Ce(IO3)3 [P21/c, monoclinic] by DFT (r2SCAN) → number of electrons in occupied 2p states per O atom 4.8, occupied O 2p band centre relative to the VBM -5.02 eV
Cs2KCu2Cl6 [C2/m] by r2SCAN+U+rVV10 → number of electrons in occupied 3p states per Cl atom 5.7, chlorine 3p band centre (filled states only, Fermi level at zero) -2.58 eV
LaRh2PdGa4 [R-3m, rhombohedral] by DFT (r2SCAN) → number of electrons in occupied 4d states per Pd atom 9.2, palladium 4d band centre (filled states only, Fermi level at zero) -3.99 eV, number of electrons in occupied 4s states per Ga atom 1.1, gallium 4s band centre (filled states only, Fermi level at zero) -6.95 eV, number of electrons in occupied 4p states per Ga atom 2.0, gallium 4p band centre (filled states only, Fermi level at zero) -3.53 eV
Y3ZrZn4 [P4/mmm, tetragonal] by DFT (r2SCAN) → number of electrons in occupied 4d states per Y atom 2.5, yttrium 4d band centre (filled states only, Fermi level at zero) -1.75 eV, number of electrons in occupied 4d states per Zr atom 3.5, zirconium 4d band centre (filled states only, Fermi level at zero) -1.60 eV, number of electrons in occupied 3d states per Zn atom 9.9, zinc 3d band centre (filled states only, Fermi level at zero) -7.20 eV
Tl(HF)2(AsF6)F2 [P21/c, monoclinic] by r2SCAN+rVV10 → number of electrons in occupied 6s states per Tl atom 0.6, occupied Tl 6s band centre relative to the VBM -4.88 eV, number of electrons in occupied 6p states per Tl atom 0.5, occupied Tl 6p band centre relative to the VBM -3.00 eV, number of electrons in occupied 4s states per As atom 0.6, occupied As 4s band centre relative to the VBM -8.78 eV
HfCu4ZnAl2 [R-3m, rhombohedral] by DFT (r2SCAN) → number of electrons in occupied 5d states per Hf atom 3.4, hafnium 5d band centre (filled states only, Fermi level at zero) -2.36 eV, number of electrons in occupied 3d states per Cu atom 9.7, copper 3d band centre (filled states only, Fermi level at zero) -3.65 eV, number of electrons in occupied 3d states per Zn atom 10, zinc 3d band centre (filled states only, Fermi level at zero) -7.80 eV
Cs2Li2HfPo4 [C222] by r2SCAN+rVV10 → number of electrons in occupied 5p states per Cs atom 6.0, occupied Cs 5p band centre relative to the VBM -8.89 eV, number of electrons in occupied 5d states per Hf atom 2.9, occupied Hf 5d band centre relative to the VBM -1.83 eV, number of electrons in occupied 6p states per Po atom 4.8, occupied Po 6p band centre relative to the VBM -1.67 eV
CsGa7 [R-3m, rhombohedral] by DFT (r2SCAN) → number of electrons in occupied 5p states per Cs atom 5.9, cesium 5p band centre (filled states only, Fermi level at zero) -10.16 eV, number of electrons in occupied 4s states per Ga atom 1.1, gallium 4s band centre (filled states only, Fermi level at zero) -6.67 eV, number of electrons in occupied 4p states per Ga atom 2.0, gallium 4p band centre (filled states only, Fermi level at zero) -3.88 eV
BaCrN3 [P21/m, monoclinic] by DFT (r2SCAN) → number of electrons in occupied 5p states per Ba atom 5.9, barium 5p band centre (filled states only, Fermi level at zero) -13.60 eV, number of electrons in occupied 3d states per Cr atom 4.5, chromium 3d band centre (filled states only, Fermi level at zero) -3.49 eV, number of electrons in occupied 2p states per N atom 3.7, nitrogen 2p band centre (filled states only, Fermi level at zero) -5.13 eV
Cs2Pb2Se3 [C2/c, monoclinic] by r2SCAN+rVV10 → number of electrons in occupied 5p states per Cs atom 6.0, occupied Cs 5p band centre relative to the VBM -8.67 eV, number of electrons in occupied 6s states per Pb atom 1.9, occupied Pb 6s band centre relative to the VBM -7.51 eV, number of electrons in occupied 6p states per Pb atom 1.8, number of electrons in occupied 4p states per Se atom 4.8
MgTi2Si4O12 [P1] by r2SCAN+U → number of electrons in occupied 3d states per Ti atom 2.1, occupied Ti 3d band centre relative to the VBM -3.56 eV, number of electrons in occupied 3p states per Si atom 0.9, occupied Si 3p band centre relative to the VBM -7.40 eV, number of electrons in occupied 2p states per O atom 5.2, occupied O 2p band centre relative to the VBM -5.65 eV
Y5Rh4Ga [P4/mmm, tetragonal] by DFT (r2SCAN) → number of electrons in occupied 4p states per Ga atom 2.2, gallium 4p band centre (filled states only, Fermi level at zero) -2.04 eV
MgIn2GeO6 [R3] by DFT (r2SCAN) → number of electrons in occupied 5s states per In atom 0.6, occupied In 5s band centre relative to the VBM -4.60 eV, number of electrons in occupied 5p states per In atom 0.7, occupied In 5p band centre relative to the VBM -2.91 eV, number of electrons in occupied 4s states per Ge atom 0.6, occupied Ge 4s band centre relative to the VBM -7.03 eV
TlAmS2 [R-3m, rhombohedral] by r2SCAN+rVV10 → number of electrons in occupied 6s states per Tl atom 1.9, thallium 6s band centre (filled states only, Fermi level at zero) -4.60 eV, number of electrons in occupied 6p states per Tl atom 0.9, number of electrons in occupied 6d states per Am atom 2.0, number of electrons in occupied 5f states per Am atom 6.4, americium 5f band centre (filled states only, Fermi level at zero) -0.86 eV
Sc12Co6Pt [Im-3] by DFT (r2SCAN) → number of electrons in occupied 3d states per Sc atom 1.9, scandium 3d band centre (filled states only, Fermi level at zero) -1.52 eV, number of electrons in occupied 3d states per Co atom 8.0, cobalt 3d band centre (filled states only, Fermi level at zero) -1.93 eV, number of electrons in occupied 5d states per Pt atom 9.1, platinum 5d band centre (filled states only, Fermi level at zero) -3.26 eV
MgBi2 [Cmcm, orthorhombic] by r2SCAN+rVV10 → number of electrons in occupied 6s states per Bi atom 1.9, bismuth 6s band centre (filled states only, Fermi level at zero) -10.97 eV, number of electrons in occupied 6p states per Bi atom 3.6, bismuth 6p band centre (filled states only, Fermi level at zero) -2.69 eV
In3HfI7 [Cm, monoclinic] by r2SCAN+rVV10 → number of electrons in occupied 5s states per In atom 1.9, occupied In 5s band centre relative to the VBM -3.19 eV, number of electrons in occupied 5p states per In atom 1.0, number of electrons in occupied 5d states per Hf atom 2.7, number of electrons in occupied 5p states per I atom 5.2, occupied I 5p band centre relative to the VBM -2.47 eV
Mg2Au3In [P4/mmm, tetragonal] by DFT (r2SCAN) → number of electrons in occupied 5d states per Au atom 9.8, gold 5d band centre (filled states only, Fermi level at zero) -5.04 eV, number of electrons in occupied 5s states per In atom 1.4, indium 5s band centre (filled states only, Fermi level at zero) -5.50 eV, number of electrons in occupied 5p states per In atom 2.4, indium 5p band centre (filled states only, Fermi level at zero) -4.03 eV
WCrIr2 [I4/mmm, tetragonal] by DFT (r2SCAN) → number of electrons in occupied 5d states per W atom 4.9, tungsten 5d band centre (filled states only, Fermi level at zero) -3.33 eV, number of electrons in occupied 3d states per Cr atom 5.0, chromium 3d band centre (filled states only, Fermi level at zero) -2.08 eV, number of electrons in occupied 5d states per Ir atom 7.9, iridium 5d band centre (filled states only, Fermi level at zero) -3.62 eV
Mg2In2Sn3 [Cmmm, orthorhombic] by DFT (r2SCAN) → number of electrons in occupied 5s states per In atom 1.3, indium 5s band centre (filled states only, Fermi level at zero) -5.24 eV, number of electrons in occupied 5p states per In atom 2.3, indium 5p band centre (filled states only, Fermi level at zero) -3.07 eV, number of electrons in occupied 5s states per Sn atom 1.7, tin 5s band centre (filled states only, Fermi level at zero) -6.66 eV
Ba3Zn2Sn3 [Cmcm, orthorhombic] by DFT (r2SCAN) → number of electrons in occupied 5p states per Sn atom 3.9, tin 5p band centre (filled states only, Fermi level at zero) -1.98 eV
U2PtSi2 [C2/m, monoclinic] by DFT (r2SCAN) → number of electrons in occupied 3p states per Si atom 2.6, silicon 3p band centre (filled states only, Fermi level at zero) -3.30 eV
PdSbO4 [I41md, tetragonal] by DFT (r2SCAN) → number of electrons in occupied 2p states per O atom 5.0, oxygen 2p band centre (filled states only, Fermi level at zero) -4.72 eV
Rb2NaPuOF5 [I4mm, tetragonal] by r2SCAN+U → number of electrons in occupied 4p states per Rb atom 5.9, occupied Rb 4p band centre relative to the VBM -10.08 eV, number of electrons in occupied 6d states per Pu atom 1.3, occupied Pu 6d band centre relative to the VBM -4.06 eV, number of electrons in occupied 5f states per Pu atom 4.8, occupied Pu 5f band centre relative to the VBM -0.95 eV